1. Cu₂CdGeTe₂Se₂ (No. 5): HSE06 computed minimum direct band gap 0.79 eV, computed band gap including spin-orbit coupling 0.66 eV
2. AlAsO₄ (No. 148): r²SCAN+rVV10 G 60 GPa, modulus of elasticity 145 GPa
3. Mg2InSbN4 (Pmn21), (110) surface: r2SCAN E_surf 1.4 J m⁻²
4. V₉Hg₂B₁₆ (No. 166): r2SCAN weighted surface energy of the Wulff shape 1.26 J m⁻², relative area of the most exposed facet family in the Wulff construction 69 %, ECS flatness 4.82, degree of elongation of the equilibrium particle shape 1, sphericity of the equilibrium crystal shape 0.63, 5 nm particle formation energy -0.548 eV/atom
5. Hf₂SnO₆ (No. 60): HSE06 computed band gap 5.7 eV
6. (101̄0)-oriented Sc₄TiGe₃ surface (No. 162): r2SCAN E_surf 1.6 J m⁻²
7. YZrNi2 (Amm2): r2SCAN volume per atom 18 Å³ per atom
8. NiMnSn₂O₆ (No. 148): r²SCAN+U D_calc 6.39 g/cc, energy relative to the most stable decomposition products 31 meV per atom
9. Y₃In₂Al₃O₁₂ (No. 230), H interstitial defect (Hᵢ): r2SCAN volume change on inserting one H atom 5.9 Å^3
10. (120)-oriented Ca₂LaCu₄O₈ surface (No. 13), slab: large: RPBE ΔE_OOH* (RPBE) 3.34 eV
11. (010)-oriented SiC surface (No. 58): r2SCAN E_surf 3.2 J m⁻²; vs expt.: SiC (phase not stated): mean surface energy = 2.8 J/m² (ceramic)
12. mariinskite (BeCr₂O₄): r²SCAN+U volume per atom 9 Å³ per atom
13. Ca₅V₃O₁₃ (No. 2): r²SCAN+U volume per atom 14 Å³ per atom
14. PrNb₃O₉ (No. 33): r2SCAN formation energy -3.1 eV/atom
15. GaTeCl (No. 62): r²SCAN+rVV10 formation energy -0.9 eV/atom
16. MnCo₂Rh₆ (No. 162): r2SCAN D_calc 11.08 g/cc, energy relative to the most stable decomposition products 85 meV per atom, atomization energy per atom 5.07 eV/atom, density of states at the Fermi energy 1.03 per eV per atom
17. CuGeSbTe (No. 166): r²SCAN+rVV10 formation energy 0.1 eV/atom
18. (NH4)3KSn4F12 (R3), (10-11) surface: r2SCAN E_surf 0.2 J m⁻²
19. Ag2GaBO4 (I-4), (101) surface: r2SCAN E_surf 0.6 J m⁻²
20. (0001)-oriented CsSc₄Zr₃N₈ surface (No. 187): r²SCAN+rVV10 E_vac − E_F 1.8 eV
21. HgZn₂Si₃As₆ (No. 33): r2SCAN bulk modulus 73 GPa
22. Ca₂AuO₂Cl (No. 166), start: r²SCAN: GW (G0W0@r²SCAN) computed band gap 4.9 eV
23. (010)-oriented CaBi₄O₉ surface (No. 13): HSE06, as a correction to r²SCAN+rVV10 (remark: edges about 1.7 eV higher on a face of like energy) ionization energy I from DFT-HSE06 7.93 eV, depth of the HSE06 conduction band edge below the vacuum level at the most stable surface 5.78 eV
24. CrZr₁₅O₆N₁₈ (No. 146), neutral N vacancy (V_N), N-rich chemical potentials: r2SCAN E_f -0.5 eV